Computed values

| Formula | Symmetry | System | experiment | Theory | Remark | Result |
|---|---|---|---|---|---|---|
| Fe₂CuNaO₄ | Pc | - | - | r2SCAN | - | calculated bandgap energy 1.09 eV |
| Cd3Ni4O8 | R-3m | - | - | r2SCAN | - | largest local moment 1.63 μB; μ_0M_s 0.00 T; magnetic energy difference ΔE = E_other − E_FM (lowest-energy other order) -10 meV per magnetic atom |
| VTiB₄ | P6/mmm | - | - | r2SCAN | - | formation energy from the elements -0.94 eV per atom |
| V₄TaN₅ | C2 | - | - | r2SCAN | - | net magnetization 0.00 μB per atom |
| VKO₂ | Pbca | - | - | r2SCAN+U | - | calculated bandgap energy 0.82 eV |
| CrFeCs₂S₄ | C2 | - | - | r2SCAN | the magnetic order is undecided | largest local moment 3.23 μB; μ_0M_s 0.00 T |
| Cu₂AgCsSe₂ | C2/m | - | - | PBE | - | V/N 32.6 Å3/atom |
| La4Ti3O9S3 | P4/nmm | (001) surface, against: water | - | HSE06, with the vacuum from r2SCAN | - | HSE06 ionization potential 6.53 eV; depth of the HSE06 conduction band minimum below the vacuum level 4.44 eV |
| W₂TaC₂ | Cmcm | - | - | r2SCAN | - | net magnetization 0.00 μB per atom |
| InYBa₂Se₅ | Cmc2₁ | - | - | r2SCAN+rVV10 | - | G 23 GPa; modulus of elasticity in tension 58 GPa |
| Al₂Ag₃Te₄I | Cm | - | - | r2SCANh | - | net magnetization 0.00 μB per atom |
| β-boron trioxide | Cmc2₁ | - | - | evGW0 from PBE | - | evGW0 direct band gap 12.47 eV |
| Mg6CoNi2 | C222 | - | - | PBE | - | V/N 17.2 Å3/atom |
| Co₅Y | Imma | - | Co5Y (P6/mmm): density = 7.6 g/cm³ (X-ray density) | r2SCAN | - | calculated density 7.70 g/cm3; ΔE vs. competing phases 12 meV atom⁻¹; cohesion energy 4.71 eV per atom; density of states at the Fermi level 0.73 per eV per atom |
| FeCl2 | Cmc21 | - | FeCl2 (R-3m): formation enthalpy = -341.79 kJ/mol (298.15 K) | r2SCAN+U | - | formation energy from the elements -1.21 eV per atom |
| LiSiBO₄ | I-4 | no spin | - | r2SCAN | - | calculated density 2.77 g/cm3; cohesion energy 6.17 eV per atom |
| LuTlO₂ | R-3m | - | - | r2SCAN+rVV10 | - | V/N 15.9 Å3/atom |
| CuBiSrTe₃ | Cmcm | - | - | r2SCAN+rVV10 | - | formation energy from the elements -0.75 eV per atom |
| ZnHgZr | P6₃/mmc | - | - | r2SCAN | - | calculated density 10.42 g/cm3; ΔE vs. competing phases 19 meV atom⁻¹; cohesion energy 2.78 eV per atom; density of states at the Fermi level 0.69 per eV per atom |
| BaSm2Te4 | Pnma | - | - | r2SCAN+rVV10 | - | calculated density 6.16 g/cm3; ΔE vs. competing phases -20 meV atom⁻¹ |
| BiAsTe | P2₁/m | - | - | PBE | - | calculated density 7.20 g/cm3; ΔE vs. competing phases 117 meV atom⁻¹; cohesion energy 2.66 eV per atom; density of states at the Fermi level 0.14 per eV per atom |
| OsBaH₈ | I-4m2 | - | - | the RPA on formation and cohesion (on PBE's orbitals) | - | RPA-calculated E_form -0.28 eV per atom; cohesive energy in the random-phase approximation 3.15 eV per atom |
| WSeICl₂ | Immm | - | - | HSE06 | - | calculated E_g (direct) 1.91 eV |
| Tl₃CsF₄ | Pm | - | - | r2SCAN | - | V/N 23.9 Å3/atom |
| MoFeO₄Cl | P4/nmm | - | - | r2SCAN+U | - | net magnetization 0.00 μB per atom |
| potassium calcium chloride | R-3 | - | - | HSE06 | - | calculated bandgap energy 6.99 eV |
| Ni5O6 | C2/m | - | - | r2SCAN+U | - | formation energy from the elements -1.08 eV per atom |
| CoNiF₆ | R-3 | - | - | r2SCAN+U | - | magnetic energy difference ΔE = E_other − E_FM (lowest-energy other order) 13 meV per magnetic atom |
| CuBa₂LiF₆ | Fm-3m | - | - | r2SCAN | - | V/N 13.6 Å3/atom |
| MnHg₂I₆ | C2/m | - | - | r2SCAN+U+rVV10 | - | V/N 36.9 Å3/atom |
| BaMnGe | Amm2 | - | - | r2SCAN | - | calculated bandgap energy 0.00 eV |
| TaOsRb₂O₆ | Fm-3m | - | - | r2SCAN | - | μ_0M_s 0.00 T; spin polarization ratio at the Fermi energy (absolute value) 0.0 %; magnetic energy difference ΔE = E_other − E_FM (lowest-energy other order) -183.6 meV per magnetic atom |